First-principles data

1. aqueous conversion of [CdCl2(H2O)4] (octahedral, singlet) to [CdCl2(H2O)2] (tetrahedral, singlet), any H2O consumed or released counted as liquid water: PBE0-D3(BJ)/SMD//B3LYP-D4 with no outer waters (remark: not checked against measurements) standard Gibbs energy change at 25 °C -15.4 kJ/mol
2. the aqueous conversion of [Bi(HO2)2(H2O2)(OH)] (distorted seesaw, singlet, ligand bound by 2 O and 1 OH, protonated at O ×3 and coordinated O) to [Bi(HO2)3(H2O)2] (square pyramidal, singlet, ligand bound by 3 O, protonated at O ×3), balanced by liquid water; ligand, in any protonation state: peroxide: r2SCAN-D4/SMD//B3LYP-D4 with no outer waters (remark: not checked against measurements) standard Gibbs energy change at 25 °C 4.6 kJ/mol
3. the aqueous conversion of [ZnCl(H2O)5]⁺ (octahedral, singlet) to [ZnCl(H2O)3]⁺ (tetrahedral, singlet), balanced by liquid water: r2SCAN-D4/SMD//B3LYP-D4 with no outer waters (remark: not checked against measurements) standard Gibbs energy change at 25 °C 11.5 kJ/mol
4. aqueous conversion of [Sn(C2O4)(H2O)2] (distorted seesaw, singlet, ligand bound by 2 carboxyl O) to [Sn(C2O4)(H2O)] (trigonal pyramidal, singlet, ligand bound by 2 carboxyl O), balanced by liquid water; ligand, in any protonation state: oxalate: PBE0-D3(BJ)/SMD//B3LYP-D4 with no outer waters (remark: not checked against measurements) standard Gibbs energy change at 25 °C 3.0 kJ/mol
5. aqueous conversion of [Ru(C2O4)(H2O)4] (octahedral, singlet, ligand bound by 2 carboxyl O) to [Ru(C2O4)(H2O)5] (octahedral, singlet, ligand bound by 1 carboxyl O), balanced by liquid water; ligand, in any protonation state: oxalate: ωB97M-V/SMD//B3LYP-D4 with no outer waters (remark: not checked against measurements) standard Gibbs energy change at 25 °C 33.3 kJ/mol
6. aqueous conversion of [La(HO2)3(H2O)3] (roughly tricapped trigonal prismatic, singlet, ligand bound by 3 O and 3 OH, protonated at coordinated O ×3) to [La(HO2)3(H2O)3] (dodecahedral, singlet, ligand bound by 3 O and 2 OH, protonated at O and coordinated O ×2), ligand, in any protonation state: peroxide: LC-ωPBE-D3(BJ)/SMD//B3LYP-D4 with no outer waters (remark: not checked against measurements) standard Gibbs energy change at 25 °C 20.6 kJ/mol
7. the aqueous conversion of [Zr(NH2O)(OH)(H2O)5]²⁺ (distorted dodecahedral, singlet, ligand bound by 1 O on N and 1 amine N) to [Zr(NH2O)(OH)(H2O)4]²⁺ (pentagonal bipyramidal, singlet, ligand bound by 1 O on N and 1 amine N), balanced by liquid water; ligand, in any protonation state: hydroxylamine: r2SCAN-D4/SMD//B3LYP-D4 with no outer waters (remark: not checked against measurements) standard Gibbs energy change at 25 °C -4.0 kJ/mol
8. the aqueous conversion of [TiO(C7H3NO4)(H2O)3] (pentagonal bipyramidal, singlet, ligand bound by 2 carboxyl O and 1 ring N) to [Ti(C7H3NO4)(OH)2(H2O)] (octahedral, singlet, ligand bound by 2 carboxyl O and 1 ring N), balanced by liquid water; ligand, in any protonation state: dipicolinate: PBE0-D3(BJ)/SMD//B3LYP-D4 with no outer waters (remark: not checked against measurements) standard Gibbs energy change at 25 °C -12.9 kJ/mol